| crystal | symmetry | case | theory | remark | result |
|---|---|---|---|---|---|
| RuAl | Pm-3m, No. 221 | freestanding (110) thin film (t = 1.05 nm), 5-layer slab at 300 K, current in the [1-10] direction | DFT-r2SCAN | not checked against measurements; magnetic here, unlike the bulk, perhaps spuriously; functionals differ widely on its moments | ballistic conductance per width 12.5 G₀/nm; ballistic conductance per cross-sectional area 0.916 ×10¹⁵ S/m²; ratio to the bulk's ballistic conductance per area 0.673; ratio to the bulk's conductivity (at the same constant relaxation time) 0.527; share of the ballistic conductance in the majority spin channel 41 % |
| Ir | Fm-3m, No. 225 | freestanding (111) thin film (t = 2.22 nm), 10-layer slab at 300 K, current in the [10-1] direction | DFT-r2SCAN | not checked against measurements | ballistic conductance per width (Fermi level shifted by -0.2 eV) 50.2 G₀/nm; ballistic conductance per width (Fermi level shifted by -0.1 eV) 50.0 G₀/nm; ballistic conductance per width (Fermi level shifted by +0.1 eV) 51.0 G₀/nm; ballistic conductance per width (Fermi level shifted by +0.2 eV) 48.6 G₀/nm |